otherwise H-covered Si(001)-2×1, band of the symmetric Si-H stretch of SiH3 bonded to Si (one mode per cell) at the reacting site after the step Si2H6(g) → Si2H5* + H* (at the two atoms of one dimer (bare Si and bare Si)), 2.4 nm² cell / r2SCAN+rVV10 (remark: the product may have lower forms) / ⟨d⟩ of the stretching bonds 1.486 Å / interatomic force constant along the bond axis, from the Cartesian Hessian 16.5 eV/Å²
hydroxylated α-cristobalite SiO2(101) (single silanols, 4.9 OH/nm²), band of the O-H stretch of weakly hydrogen-bonded OH bonded to Si (2 modes per cell) at the reacting site before the step O-H* + SiMe3Cl → O-SiMe2Cl* + CH4, 1.6 nm² cell / r2SCAN+rVV10 / ⟨d⟩ of the stretching bonds 0.968 Å / interatomic force constant along the bond axis, from the Cartesian Hessian 47.1 eV/Å² / H···O H-bond distance 2.30 Å
β-Si3N4(0001) with 6.0 NH2/nm² and 6.0 NH/nm², band of the antisymmetric C-H stretch of CH3 bonded to N (the 2nd highest in wavenumber of 3 such; one mode per cell) at the reacting site after the step N-H* + HfCp(NMe2)3 → N-Hf(C5H5)(NMe2)2* + HNMe2, 1.5 nm² cell / DFT (PBEsol) (remark: the product may have lower forms) / ⟨d⟩ of the stretching bonds 1.106 Å
bare α-Al2O3(0001), band of the Al-N stretch of N bonded to Al and two C (mixed with the motion of the slab's own bonds; one mode per cell) at the reacting site after the step SiMe3(NMe2) → SiMe3* + NMe2*, 1.4 nm² cell / rev-vdW-DF2 (remark: the product may have lower forms) / ⟨d⟩ of the stretching bonds 1.829 Å
hydroxylated bixbyite-type In2O3(111) (3.4 bridging OH nm⁻²), band of the antisymmetric Hf-Cl stretch of Cl bonded to Hf (mixed with the skeletal bend at In bonded to six O; the higher in wavenumber of 2 such; one mode per cell) at the reacting site after the step O-H* + HfCl4 → O-HfCl3* + HCl, 1.8 nm² cell / rev-vdW-DF2 (remark: the product may have lower forms) / ⟨d⟩ of the stretching bonds 2.359 Å
clean Ru(0001), band of the antisymmetric Ru-O stretch of O bonded to C and three Ru (mixed with the skeletal bend at Ru bonded to O and 9 Ru; 2 modes per cell) at the reacting site before the step OMe* + H* → MeOH (earlier: MeOH dissociates at a bond to H), 1.0 nm² cell / rev-vdW-DF2 / ⟨d⟩ of the stretching bonds 2.153 Å
hydroxylated m-HfO2(-111) with 2.3 terminal and 2.3 bridging OH groups per nm², band of the O-H stretch of hydrogen-bonded OH bonded to two Hf (one mode per cell) at the reacting site before the step O-H* + SiMe3Cl → O-SiMe3* + HCl, 1.3 nm² cell / DFT (PBEsol) / ⟨d⟩ of the stretching bonds 1.030 Å
GaN(0001), with three Cl for every four top Ga atoms, band of the Ga-Cl stretch of Cl bonded to Ga (mixed with the motion of the slab's own bonds; 3 modes per cell), 1.0 nm² cell / DFT (PBEsol) (remark: the slab has an unscreened polarization field) / ⟨d⟩ of the stretching bonds 2.170 Å